Simulation summary

Calculations on MoOCl3(a) → MoOCl2(a) + Cl(a) on the Mo(110) surface with a preadsorbed silicon density of 10.7 atoms/nm² (slab cell with a surface area of 1.12 nm²) with harmonic transition-state theory on rev-vdW-DF2 (remark: this method missed its lab check on clean surfaces' barriers; may be too fast, as any rise to the separated fragments isn't counted) yield a log10 of the reactive sticking probability at 300 °C of 0.0.
Calculations on the reaction Ni(tmeda)Cl2* → NiCl2* + tmeda* on Ni/Si-terminated NiSi(111) precovered with 2.6 H per nm² (1.54 nm² cell, tmeda: tetramethylethylenediamine) with harmonic transition-state theory on RPBE//rev-vdW-DF2 (remark: the path may rise further; any barrier to entering the layer is left out; only an estimate, as no saddle converged; may be too fast, as any rise to the separated fragments isn't counted; may be bound too weakly, as this method favours another spin) yield a common logarithm of the reaction probability per surface collision from the gas phase at 300 °C, layer blocking not included of -6.3.
Calculations on the reaction Ir(acac)(CO)2* → Ir(CO)2* + acac* on Ir(211) precovered with 1.6 acac per nm² (1.82 nm² cell, acac: acetylacetonate) with harmonic transition-state theory on optB88-vdW//rev-vdW-DF2 (remark: the same calculation in rev-vdW-DF2 missed its lab check on clean surfaces' barriers; the layer has a lower arrangement that the search missed; the barrier may be too high, as the path starts above the reactants' lowest state; the layer rearranges into a higher form than its reference, and a lower one may exist; the search may have missed a lower arrangement of the layer; may be too fast, as any rise to the separated fragments isn't counted) yield a common logarithm of the reaction probability per surface collision from the gas phase at 300 °C, layer blocking not included of 0.0.
With harmonic transition-state theory on rev-vdW-DF2, we obtain for SiH(CH3)3* dissociation to SiH(CH3)2* + CH3* on Ru(0001) with 2.5 acac/nm² preadsorbed (1.59 nm² cell, acac: acetylacetonate) (remark: this method missed its lab check on clean surfaces' barriers; the saddle has no imaginary mode on a rigid slab; any barrier to entering the layer is left out; DFT didn't follow the whole path; an earlier saddle may be higher; may be too fast, as any rise to the separated fragments isn't counted) a common logarithm of the reaction probability per surface collision from the gas phase at 300 °C, layer blocking not included of -8.5.
Calculations on the reaction Cu(P(CH3)3)(Cp)* → Cu(P(CH3)3)* + (Cp)* on Al-terminated θ-CuAl2(001) precovered with 6.6 CH3 per nm² (1.83 nm² cell) with harmonic transition-state theory on RPBE//rev-vdW-DF2 (remark: the saddle has no imaginary mode on a rigid slab; the surface itself rearranges; the layer rearranges into a higher form than its reference, and a lower one may exist; may be too fast, as any rise to the separated fragments isn't counted) yield a common logarithm of the reaction probability per surface collision from the gas phase at 300 °C, layer blocking not included of -30.6.
With harmonic transition-state theory on r2SCAN+rVV10//rev-vdW-DF2, we obtain for SiH2Cl2(ads) → SiHCl2(ads) + H(ads) on Si-terminated IrSi(011), axes b < a < c, at an F precoverage of 5.1 nm⁻² (slab cell with a surface area of 1.57 nm²) (remark: the same calculation in rev-vdW-DF2 missed its lab check on clean surfaces' barriers; any barrier to entering the layer is left out) a common logarithm of the reaction probability per surface collision from the gas phase at 300 °C, layer blocking not included of 0.0.
Calculations on the reaction Rh(EtCp)(cod)* → Rh(cod)* + (EtCp)* on Rh(111) precovered with 10.2 H per nm² (1.57 nm² cell, cod: 1,5-cyclooctadiene) with harmonic transition-state theory on rev-vdW-DF2 (remark: this method missed its lab check on clean surfaces' barriers; the path may rise further; any barrier to entering the layer is left out; only an estimate, as no saddle converged; may be too fast, as any rise to the separated fragments isn't counted) yield a common logarithm of the reaction probability per surface collision from the gas phase at 300 °C, layer blocking not included of 0.0.
Calculations on the reaction SiCl2* → SiCl* + Cl* on Si-terminated Mo3Si(110) precovered with 14.8 Si per nm² (1.35 nm² cell) with harmonic transition-state theory on optB88-vdW//rev-vdW-DF2 (remark: the same calculation in rev-vdW-DF2 missed its lab check on clean surfaces' barriers; the layer has a lower arrangement that the search missed) yield a log10 of the reactive sticking probability at 300 °C of 0.0.
Calculations on Cl transfer to the surface (Si2Cl6* → SiCl2SiCl3* + Cl*) on the Si-terminated NiSi2(111) slab with a preadsorbed Ni layer of 15.6 atoms nm⁻² (slab cell with a surface area of 1.15 nm²) with harmonic transition-state theory on RPBE//rev-vdW-DF2 (remark: the saddle is mainly another motion than the bond's breaking; may be too fast, as any rise to the separated fragments isn't counted) yield a log10 of the reactive sticking probability at 300 °C of -13.6.
With harmonic transition-state theory on optB88-vdW//rev-vdW-DF2, we obtain for the reaction RuCp2* → Ru(cyclo[CCHCHCHCH])(Cp)* + H* on Al-terminated RuAl(100) precovered with 16.1 H per nm² (slab cell with a surface area of 1.61 nm²) (remark: the same calculation in rev-vdW-DF2 missed its lab check on clean surfaces' barriers; the barrier may be too high, as the path starts above the reactants' lowest state; the barrier may be too low, as DFT didn't follow the whole path; any barrier to entering the layer is left out; may be too fast, as any rise to the separated fragments isn't counted) a common logarithm of the reaction probability per surface collision from the gas phase at 300 °C, layer blocking not included of 0.0.
Calculations on the reaction Ni(dmap)2* → Ni(CH3N(CH3)CH2C(CH3)O)(dmap)* + H* on Al/Ni-terminated NiAl(110) precovered with 1.2 dmap per nm² (1.64 nm² cell, dmap: 1-dimethylamino-2-propoxide) with harmonic transition-state theory on RPBE//rev-vdW-DF2 (remark: the layer has a lower arrangement that the search missed; the search may have missed a lower arrangement of the layer; any barrier to entering the layer is left out; may be too fast, as any rise to the separated fragments isn't counted) yield a common logarithm of the reaction probability per surface collision from the gas phase at 300 °C, layer blocking not included of -24.9.
With harmonic transition-state theory on RPBE//rev-vdW-DF2, we obtain for the reaction AlH3(N(CH3)3)* → AlH2(N(CH3)3)* + H* on Al/Ir-terminated IrAl(110) precovered with 6.8 Cl per nm² (slab cell with a surface area of 1.02 nm²) (remark: the saddle has no imaginary mode on a rigid slab; any barrier to entering the layer is left out; may be too fast, as any rise to the separated fragments isn't counted) a common logarithm of the reaction probability per surface collision from the gas phase at 300 °C, layer blocking not included of 0.0.
With harmonic transition-state theory on rev-vdW-DF2, we obtain for SiHCl3* → SiHCl2* + Cl* on Si-terminated RhSi(011) (MnP type, b < a < c) with 10.1 F nm⁻² preadsorbed (slab cell with a surface area of 1.58 nm²) (remark: this method missed its lab check on clean surfaces' barriers; the layer has a lower arrangement that the search missed; the surface itself rearranges; counts from the reactant's rearranged layer; the top may be too high, as its layer is in a higher form than the reactant's; may include a further rebuilding of the surface) a common logarithm of the reaction probability per surface collision from the gas phase at 300 °C, layer blocking not included of -17.5.
Calculations on the surface step SiH3N(CH3)2(ads) → N(CH3)2(ads) + SiH3(ads) on Co/Si-terminated CoSi(100) with a preadsorbed CO coverage of 3.4 nm⁻² (slab cell with a surface area of 1.17 nm²) with harmonic transition-state theory on rev-vdW-DF2 (remark: this method missed its lab check on clean surfaces' barriers; only an estimate, as no saddle converged; may be too fast, as any rise to the separated fragments isn't counted) yield a common logarithm of the reaction probability per surface collision from the gas phase at 300 °C, layer blocking not included of 0.0.
Calculations on the WOCl2–O bond-breaking step WO2Cl2* → WOCl2* + O* on Si-terminated t-WSi2(112) with 4.0 N(CH3)2 nm⁻² preadsorbed (slab cell with a surface area of 1.24 nm²) with harmonic transition-state theory on r2SCAN+rVV10//rev-vdW-DF2 (remark: the same calculation in rev-vdW-DF2 missed its lab check on clean surfaces' barriers; the surface itself rearranges; the layer rearranges into a higher form than its reference, and a lower one may exist; any barrier to entering the layer is left out; may be too fast, as any rise to the separated fragments isn't counted) yield a common logarithm of the reaction probability per surface collision from the gas phase at 300 °C, layer blocking not included of 0.0.
With harmonic transition-state theory on RPBE//rev-vdW-DF2, we obtain for H loss from SiHCl3* to form SiCl3* and H* on the Si-terminated (111) facet of C54-type TiSi2 already bearing 13.2 F adatoms per nm² (slab cell with a surface area of 1.36 nm²) (remark: the barrier may be too high, as the path starts above the reactants' lowest state; the surface itself rearranges; counts from the reactant's rearranged layer; the top may be too high, as its layer is in a higher form than the reactant's; the search may have missed a lower arrangement of the layer; may include a further rebuilding of the surface; the layer is metastable; may be too fast, as any rise to the separated fragments isn't counted) a common logarithm of the reaction probability per surface collision from the gas phase at 300 °C, layer blocking not included of -29.7.
Calculations on the reaction Ti(N(CH3)2)2Cl2* → Ti(N(CH3)2)2Cl* + Cl* on Al-terminated Al3Ti(110) precovered with 8.6 C per nm² (slab cell with a surface area of 1.4 nm²) with harmonic transition-state theory on RPBE//rev-vdW-DF2 (remark: the layer has a lower arrangement that the search missed; the barrier may be too high, as the path starts above the reactants' lowest state; the surface itself rearranges; counts from the reactant's rearranged layer; may include a further rebuilding of the surface; the barrier may be too low, as DFT didn't follow the whole path) yield a common logarithm of the reaction probability per surface collision from the gas phase at 300 °C, layer blocking not included of 0.0.
Calculations on the reaction H2* → 2 H* on Si-terminated PtSi(011) (axes b < a < c) precovered with 11.4 F per nm² (slab cell with a surface area of 1.58 nm²) with harmonic transition-state theory on r2SCAN+rVV10//rev-vdW-DF2 (remark: the same calculation in rev-vdW-DF2 missed its lab check on clean surfaces' barriers; the layer has a lower arrangement that the search missed; the surface itself rearranges; counts from the reactant's rearranged layer; the search may have missed a lower arrangement of the layer; may include a further rebuilding of the surface; the layer is metastable) yield a common logarithm of the reaction probability per surface collision from the gas phase at 300 °C, layer blocking not included of -12.7.
Calculations on the SiH3–H bond-breaking step SiH4* → SiH3* + H* on Si-terminated t-MoSi2(112) with 4.0 PF3 nm⁻² preadsorbed (slab cell with a surface area of 1.24 nm²) with harmonic transition-state theory on rev-vdW-DF2 (remark: this method missed its lab check on clean surfaces' barriers; the layer has a lower arrangement that the search missed; the surface itself rearranges; counts from the reactant's rearranged layer; the top may be too high, as its layer is in a higher form than the reactant's; the search may have missed a lower arrangement of the layer) yield a common logarithm of the reaction probability per surface collision from the gas phase at 300 °C, layer blocking not included of -6.8.
With harmonic transition-state theory on rev-vdW-DF2, we obtain for the reaction SiH3CH3* → SiH2CH3* + H* on Si-terminated NbSi2(10-12) precovered with 7.8 CH3 per nm² (1.53 nm² cell) (remark: this method missed its lab check on clean surfaces' barriers; the barrier may be far too high, as the path may not begin at the reactant's lowest pose; the surface itself rearranges; the layer rearranges into a higher form than its reference, and a lower one may exist; may include a further rebuilding of the surface; any barrier to entering the layer is left out) a common logarithm of the reaction probability per surface collision from the gas phase at 300 °C, layer blocking not included of -5.1.
Calculations on the SiH2I–I bond-breaking step SiH2I2* → SiH2I* + I* on Si-terminated TaSi2(10-12) with 3.9 N(CH3)2 nm⁻² preadsorbed (slab cell with a surface area of 1.53 nm²) with harmonic transition-state theory on r2SCAN+rVV10//rev-vdW-DF2 (remark: the same calculation in rev-vdW-DF2 missed its lab check on clean surfaces' barriers; the layer rearranges into a higher form than its reference, and a lower one may exist; any barrier to entering the layer is left out; only an estimate, as no saddle converged) yield a common logarithm of the reaction probability per surface collision from the gas phase at 300 °C, layer blocking not included of -8.1.